{"formula": "HfPdAg", "sg": "I4mm, no. 107", "case": "uniaxially strained by +0.5% along [110]", "xc": "HSE06", "calculated bandgap energy [eV]": 0.00}
{"formula": "L12 Pt3Al", "case": "-1.6% biaxial strain parallel to (110)", "xc": "HSE06", "calculated bandgap energy [eV]": 0.00}
{"formula": "SnPb2O4", "sg": "Pmc2_1, no. 26", "xc": "r2SCAN", "calculated bandgap energy [eV]": 0.78}
{"formula": "MnAg5Al", "sg": "P4/mmm", "xc": "TM", "calculated bandgap energy [eV]": 0.00}
{"formula": "Fe6PtNi2", "sg": "P-3m1, no. 164", "xc": "PBEsol+SOC", "calculated bandgap energy [eV]": 0.00}
{"formula": "Hf4Ru5Zn", "sg": "P4/mmm, no. 123", "case": "at p = 10 GPa", "xc": "HSE06", "calculated bandgap energy [eV]": 0.00}
{"formula": "GaAl3P4", "sg": "Pmm2, no. 25", "case": "+1.5% biaxial strain parallel to (100)", "xc": "HSE06", "calculated bandgap energy [eV]": 2.19}
{"formula": "Na2LiSbSe4", "sg": "I-4, no. 82", "case": "fixed Na2LiPSe4 cell", "xc": "DD-r2SCANH", "calculated bandgap energy [eV]": 2.63}